Calculated properties

Formula	Symmetry	Case	Theory	Remark	Result
F2 on an otherwise clean Pt(111) surface	-	coverage 0.94 per nm², reacted: split into 2 × F (on Pt), 1 F-F bond opened	r2SCAN+rVV10	-	non-local dispersion part of the adsorption energy -0.16 eV
a-InGaZnO4 obtained at a quenching rate of 3 K ps⁻¹	-	Ga atom (bonded to 4 O; 3.83 Å from the defect) at interstitial H (charge -1; as a hydroxyl; nearest metals Ga at 2.4 Å, Zn at 2.6 Å, Ga at 2.6 Å, In at 2.7 Å and In at 2.9 Å)	HSE06 on r2SCAN geometries	such values missed their lab check; a learned potential made the glass; metals trap two of the electrons, and in HSE06 such forms are almost never as stable as charge +1; includes a lasting rearrangement of the glass	nuclear quadrupole coupling constant C_Q of ⁷¹Ga 22.6 MHz
alpha-quartz silica	P3_221, no. 154	F_O-P_Si complex, charge 0, C1 symmetry, local vibrational mode: the highest of 3, mostly of atoms other than the defect's P and F, in a phonon gap	r2SCAN meta-GGA	its lab check passed, but had no case like this	harmonic frequency 960 1/cm
adsorbed HN(CH3)2 on Co/Si-terminated CoSi(100)	-	-	rev-vdW-DF2	this method missed its lab check	adsorption energy, with more negative values meaning stronger binding -1.48 eV; ΔEf (vs. CH4(g), NH3(g), H2(g)) 0.41 eV
bare Pt(111) versus amorphous SiO2 with 4.1 OH per nm²	-	initial uptake of HfCl4 after the inhibitor acetic acid (100 Pa; a layer with a one-molecule gap in each cell wherever it stays), precursor at 10 Pa	transition-state theory on optB88-vdW//r2SCAN+rVV10 (no better than guessing on published processes)	r2SCAN+rVV10 missed its lab check on sticking probabilities; first steps on ideal surfaces, not a film's selectivity; one patch of a glass that a learned potential made; the slab has a lower form; this approach missed its lab check on selectivity; uptake on Pt(111) is rough; uptake on SiO2 may be too low	log10 uptake rate on Pt(111) minus log10 uptake rate on SiO2 at 150 °C -0.3
cassiterite (tin dioxide)	-	point defect Nb_Sn	r2SCAN meta-GGA	-	nearest-neighbour distance dNN of Nb (neighbour: O), charge 0 2.03 angstrom; displacement of Nb from the lattice site in charge state 0 0.01 angstrom
bond scission of adsorbed N2H4 that gives NH2NH* and H* on molybdenum (110)	-	-	harmonic transition-state theory on rev-vdW-DF2	this method missed its lab check on barriers	log₁₀ of the forward rate constant kf (s⁻¹) at 200 °C 8.2; log₁₀ of the forward rate constant kf (s⁻¹) at 300 °C 9.0; log₁₀ of the forward rate constant kf (s⁻¹) at 400 °C 9.6; log10 of the reverse rate constant in s⁻¹ at 300 °C, per site at unit coverages -2.6; log10 γ at 300 °C, γ = reaction probability per gas-surface collision 0.0
reaction in water with reactants CH3COOH and SiF2(OSiH3)2 and products SiF2(OSiH3)(OC(O)(CH3)) and SiH3(OH)	-	in pure water, 1 M undissociated molecules, continuum solvation only	LC-ωPBE-D3(BJ)/SMD//B3LYP-D4	checked against only a few measurements	ΔG_rxn at 25 °C 44.2 kJ/mol
wurtzite gallium nitride	-	F_i-F_i complex, charge -1, spin 1/2, about Cs symmetry, nucleus: Ga with 4 N at 1.96 to 1.97 Å, 1.96 Å from the atom with the most spin	PBEsol on HSE06 geometries	-	⁶⁹Ga nuclear quadrupole coupling eQV_zz/h 18.5 MHz; ∫(ρ↑ − ρ↓) dV over the atom's Voronoi cell -0.004 electrons
gas-phase reaction Al(CH3O)Cl2 → AlCl2 + CH3O	-	-	a collision-limit estimate on ωB97M-V//PBE0-D3(BJ) with Lindemann falloff	not checked against measurements	log10 of the upper-bound first-order rate constant (s⁻¹) at 300 °C under 100 Pa of N2 -24.4
c-C5H5(a) + O(a) → c-[CCHCHCHCH](a) + OH(a) on Co(0001)	-	-	harmonic transition-state theory on rev-vdW-DF2	this method missed its lab check on barriers	log10 of the forward rate coefficient in s⁻¹ per surface site at 200 °C, for unit coverages of the reactants -0.5; log10 of the forward rate coefficient in s⁻¹ per surface site at 300 °C, for unit coverages of the reactants 1.8; log10 of the forward rate coefficient in s⁻¹ per surface site at 400 °C, for unit coverages of the reactants 3.5; log10 of the reverse rate constant in s⁻¹ at 300 °C, per site at unit coverages 9.4
gas-phase dissociation MeSO3H → CH3SO2 + OH	-	parent molecule: methanesulfonic acid	ωB97M-V//ωB97X-D3(BJ)	not checked against measurements	dissociation energy at 0 K 3.75 eV
gas-phase reaction TiBr(NMe2)3 → Ti(NMe2)3 + Br	-	-	PBE0-D3(BJ)	-	BDE_298 409.2 kJ/mol; reaction entropy change at 298 K, 1 bar 142 J/(mol K)
bare β-Ga2O3(010)	-	F atom (in C5HF6O2; bonded to C; F-C 1.33 Å; one of 3 alike) of reacted hexafluoroacetylacetone (enol) (split into C5HF6O2 (on Ga and O) and H (on O)), coverage 0.73 per nm²	PBEsol ΔSCF on r2SCAN+rVV10 geometries	not checked against measurements; the surface is metastable, as it has a lower form; other products may be lower	F 1s core-electron binding energy (CEBE) shift referenced to an isolated Hhfac molecule (F attached to C, 1.34 Å from the adjacent heavy atom) -0.44 eV
gaseous Si(CF3)Cl	-	name: chloro(trifluoromethyl)silicon	ωB97M-V//ωB97X-D3(BJ)	-	ground-state 2S + 1 value 1
silicon-I	-	B_Si-Pt_Si complex, charge 0, spin 1/2, about C3v symmetry, nucleus: Si with 3 Si at 2.37 to 2.39 Å and 1 Pt at 2.38 Å, 3.9 Å from the atom with the most spin, mean of 3 alike	PBEsol on HSE06 geometries	the isotropic part lacks core polarization	Si-29 contact hyperfine constant -16.0 MHz; ²⁹Si anisotropic HFCC A_aniso (A∥ = A_iso + 2A_aniso) -2.31 MHz
one Ta atom on free-standing monolayer 1H-MoS2 with two neighbouring empty S columns	-	-	HSE06+rVV10 on r2SCAN+rVV10 geometries	the same calculation in r2SCAN+rVV10 missed its lab check; a lower state that displaces an atom of the sheet isn't counted	binding energy at the most stable site, relative to the free atom (positive = bound) 8.02 eV; energy of the lowest-energy site referenced to the adatom on the pristine sheet -5.09 eV
a free-standing (111) film of 8 cation layers cut from monoclinic (P21/c) HfO2	-	with 4 H2O taken up on each face per 49 Å² cell	one-shot HSE06 on r2SCAN+rVV10 orbitals and geometries	not checked against measurements	relative energy (references: bulk monoclinic P21/c and free H2O, 0 K) -12.5 meV per cation
gas-phase dissociative electron attachment e⁻ + Ni(CO)3(NMe3) → Ni(CO)3⁻ + NMe3	-	-	B2GP-PLYP-D3(BJ)//ωB97X-D3(BJ)	not checked against measurements; spin-contaminated	thermochemical threshold at 0 K 0.38 eV
interstitial H in amorphous In-Ga-Zn oxide (In:Ga:Zn = 10:1:1)	-	177-atom sample no. 1	HSE06 hybrid DFT	a learned potential made the glass; not checked against measurements; the RPA puts such levels lower in energy	thermodynamic transition level (+1/-1) below EC (most favorable site per charge state, only hydride configurations at q = -1) -1.40 eV; (+1/-1) charge transition level below the conduction band minimum, between the most stable site of each charge state -1.12 eV
Ge2O≡Si• center near the interface of HfO2/SiO2 with Si0.75Ge0.25(001) coherently strained to Si	-	0.4 Å into the Si0.75Ge0.25 from interface 4, the lower (001) face of Si0.75Ge0.25 against SiO2, total charge +1, reaction: Si-H + H on an anion → bare Si + H2	HSE06 hybrid DFT	one path at one site in one model; the reactants have a lower arrangement; this method missed its lab check	ΔE of the initial state vs. lone neutral DB, free H2 and one hole at E_VBM(Si0.75Ge0.25) -0.39 eV
amorphous In-Ga-Zn oxide (In:Ga:Zn = 1:3:6)	-	O atom (bonded to 1 Ga and 2 Zn; 2.73 Å from the defect) at an O vacancy holding one H (charge -1; as H on metal; the missing O was bonded to 2 Ga and 2 Zn; nearest metals Ga at 1.8 Å, Ga at 2.2 Å, Zn at 2.4 Å, Zn at 2.6 Å and Zn at 2.9 Å)	LAK on r2SCAN geometries	such values missed their lab check; a learned potential made the glass; metals trap two of the electrons, and in HSE06 such forms are almost never as stable as charge +1	nuclear quadrupole coupling constant C_Q of ¹⁷O 5.26 MHz
gaseous Fe(CO)4(NH3)	-	name: amminetetracarbonyliron	B2GP-PLYP-D3(BJ)//ωB97X-D3(BJ)	not checked against measurements	electron affinity at the fixed neutral geometry 0.23 eV
W(110) whose terrace holds 0.9 Cl atoms per nm²	-	etch step *WOCl2 + *Cl → WOCl3(g) (the W is an adatom, and takes Cl from the terrace), lateral cell area of 1.13 nm²	r2SCAN+rVV10	-	W-Cl separation at the saddle point (bond formed in the reaction) 2.74 angstrom; W–Cl separation at the saddle point (shortest of 3 bonds broken in the reaction) 2.66 angstrom; W–Cl separation at the saddle point (longest of 3 bonds broken in the reaction) 4.45 angstrom; lower-bound estimate of the imaginary harmonic frequency at the transition state 101 1/cm
HfF4 in the amorphous phase	-	reaction Hf(acac)4* → Hf vacancy + Hf(acac)4(g) at a top Hf atom (originally bonded to 6 F), lateral cell area of 1.39 nm²	RPBE//r2SCAN+rVV10	not checked against measurements; a state may be metastable; crowded by its periodic images; includes a rearrangement of the surface; one site of one small amorphous model	desorption energy of the volatile etch product -0.98 eV
wz-AlN with Si and compensating vacancies on 6.25% and 2.08% of the cation lattice sites, respectively	-	(0001) growth plane, 0% biaxial strain, disorder represented by a single quasi-random Al44Si3N48 supercell	DFT (PBEsol)	the same calculation in HSE06 missed its lab check	calculated band-gap energy (counting any defect levels) 2.60 eV
bare Ru(0001) vs. a-TiO2 (4.1 OH/nm²)	-	initial uptake of tricarbonyl(trimethylenemethane)ruthenium after the inhibitor 3-hexyne (100 Pa; a layer with a one-molecule gap in each cell wherever it stays), 10 Pa precursor partial pressure	transition-state theory on r2SCAN+rVV10 (no better than guessing on published processes)	this method missed its lab check on sticking probabilities; first steps on ideal surfaces, not a film's selectivity; one patch of a glass that a learned potential made; this approach missed its lab check on selectivity; uptake on Ru(0001) is rough; uptake on TiO2 is rough	log10 uptake rate on Ru(0001) minus log10 uptake rate on TiO2 at 150 °C -1.3; log10 uptake rate on Ru(0001) minus log10 uptake rate on TiO2 at 250 °C -2.5
Si-Si bond cleavage in SiH(SiH3)2-SiH3 (a cluster model of silicon) by NH3 in aqueous solution	-	reactants plus 3 explicit H2O, etchant conc. 1 M, direct non-adduct route	ωB97M-V/SMD//B3LYP-D4	this method missed its lab check	activation free energy at 25 °C (largest rise from the reactants or any earlier minimum) 150.5 kJ/mol; base-10 logarithm of the per-bond Eyring rate in s⁻¹ at 25 °C and an etchant concentration of 1 mol L⁻¹ -13.6; log10 of the dilute-limit bimolecular TST rate constant per bond in M⁻¹ s⁻¹ at 25 °C -13.6
gas-phase reaction Se(OtBu)2 + H2O → Se(OH)(OtBu) + tBuOH	-	-	CCSD(T)//PBE0-D3(BJ)	not checked against measurements; the barrier from the reactants' complex may be much higher	enthalpy of activation, ΔH‡, at T = 298 K for a single step, with separated reactants as the zero of enthalpy 138.9 kJ/mol
P-4m2 Si3Ge with 7.5×10²⁰ In atoms/cm³ occupying 2.08% of the Si positions	-	ordered alloy, periodic array of neutral dopants, site beside 2 Si and 2 Ge, at the undoped r2SCAN lattice, site symmetry mm2, no spin-orbit coupling	HSE06 on r2SCAN geometries	not checked against measurements; another form is close in energy, and other methods may prefer it	dopant-induced VB edge shift (host-core reference) 0.200 eV; unfolded spectral weight of the valence band maximum 89 %; fraction of the valence band edge state on indium 5.3 %; change in CBM energy due to doping, with the host atom cores as reference 0.043 eV; Bloch character retained by the conduction band edge 97 %; In character of the CBM 1.2 %
regular Si-Si bond near the SiO2/Si0.5Ge0.5(001) interface with Si0.5Ge0.5 strained to Si	-	1.6 Å into the Si0.5Ge0.5 from interface 1, total charge 0, reaction: Si-Si + HF → Si-F + H-Si	HISS	one path at one site in one model; not checked against measurements	ΔEIS vs. neutral site + HF(g) -0.21 eV; apparent reaction barrier measured from the isolated neutral site and gaseous HF 2.00 eV
Cu at the Σ3(111)[1-10] coherent twin boundary in fcc Rh	-	dopant on Rh site, 1.33 dopant atoms/nm²	PBEsol + Landauer transport	the same calculation in r2SCAN missed its lab check on pure metals' clean boundaries; may not be converged	segregation-induced change in GB specific resistance 0.0596 fΩ m²; resistance-area product 0.138 fΩ m²; mean reflection coefficient for electrons 23.2 %; area-normalized Landauer conductance 1.688 ×10¹⁵ S/m²